| Formula | Case | Method | Remark | Result |
|---|---|---|---|---|
| α-cristobalite SiO₂(101) with a single-silanol density of 4.9 nm⁻² | band of the bend of OH bonded to Ga and Si (one mode per cell) at the reacting site before the step Ga-O-H* + HfCl4 → Ga-O-HfCl3* + HCl (earlier: GaMe3 binds at O-H and loses Me as CH4, then H2O replaces the grafted group's Me with OH, releasing CH4 (twice)), 1.6 nm² supercell | GGA-PBEsol | such values missed their lab check in r2SCAN+rVV10; another conformer than in r2SCAN+rVV10 | harmonic frequency 1216 cm^-1 |
| Ni3 cluster adsorbed on clean InP(110) | best structure found, including reacted configurations | GGA-PBEsol | the same calculation in r2SCAN+rVV10 missed its lab check; an atom lies within the surface; it reacts with the surface, and a lower structure may well be missing | energy released per atom when isolated adatoms aggregate into the cluster (positive if exothermic) 0.51 eV |
| substitutional Cd on the B site (Cd_B) in freestanding monolayer h-BN | - | HSE | the conduction band edge is a weakly bound state; a charge is only barely stable; such values missed their lab check | (+1/0) level's depth below the conduction band minimum 5.55 eV |
| normal Al–O bond near the Al₂O₃/Ge interface on the (001) face | 0.9 Å into the amorphous Al2O3 from interface 1, the upper (001) face of Ge against Al2O3, total charge 0, reaction: Al-O + H2O → Al-OH + H-O | HSE | one path at one site in one model; an end point may not be fully relaxed; the path dips below its start; not checked against measurements | relative energy of the initial state (zero: separated neutral site and H₂O gas molecule) -0.11 eV |